monoclinic ordered Sn0.2Si0.8 in C2/m, No. 12, using the GeSi4 cell parameters by LDA → density of states within about 0.2 eV of the Fermi energy 0.042 states/eV per atom
tetragonal LaRh2In2B in P4/mmm, No. 123, using the LaCo2In2B cell parameters by r²SCAN → lowest q = 0 optical phonon frequency ν_opt (minus sign if imaginary) 87.71 1/cm
monoclinic Sc2STeSe in P2/m, No. 10 by rVV10 (remark: without LO-TO splitting) → highest-frequency Γ mode without LO–TO splitting 283 1/cm
tetragonal magnesium selenide in P42/mnm, No. 136 by HSE06 → calculated lowest direct band-gap energy E_dir 3.622 eV; vs measured: MgSe (zincblende, F-43m): band gap 4.0 eV
SrPdCl4 in I4/mcm by PBEsol → E_form -1.52 eV per atom
monoclinic ordered Cs2CdSe1.5S0.5 in Cm, No. 8 by PBEsol (remark: doubtful) → m_h* (harmonic average over directions) 1.516 mₑ
gamma′-Ni3Al in Pm-3m, +0.8% biaxial strain in the (001) plane by EAM (force field) (remark: without LO-TO splitting) → highest-frequency Γ mode without LO–TO splitting 375 1/cm
rhombohedral Ba2PI in R3m, No. 160 by r²SCANh → calculated lowest direct band-gap energy E_dir 2.206 eV
tetragonal HfTa2CN2 in I4mm, No. 107 by r²SCAN+D3(BJ)+SOC → density of states within about 0.2 eV of the Fermi energy 0.257 states/eV per atom
monoclinic lead metaantimonate in C2/m, No. 12 by GW (G0W0 from r²SCAN) → calculated lowest direct band-gap energy E_dir 4.294 eV
Zn7Al in P-6m2 by r²SCAN → density of states within about 0.2 eV of the Fermi energy 0.184 states/eV per atom
monoclinic BaSr5Se3Te3 in Cm, No. 8 by PBEsol → m_h* (harmonic average over directions) 0.388 mₑ, polycrystalline shear modulus in the Voigt-Reuss-Hill approximation 23.93 GPa, VRH Young's modulus 59.63 GPa, Γ-point frequency of the computational cell's topmost phonon branch 151.3 1/cm, mixing energy relative to Ba2SeTe and Sr2SeTe in the R-3m structure 6.565 meV/atom, Poisson's ratio ν_H in the Hill approximation 0.246